Sc4Se3SCl4 [P2/c] by DD-RSH-CAM with spin-orbit coupling -> theoretical band gap Eg 3.13 eV
Ag11AuV12F72 [P2/m] by HSE06 -> theoretical band gap Eg 1.67 eV
Ca16PdSn15O48 [R3] by B3LYP -> theoretical band gap Eg 4.31 eV
Mg24IrMo6ReN32 [Cm] by r2SCANh -> theoretical band gap Eg 1.28 eV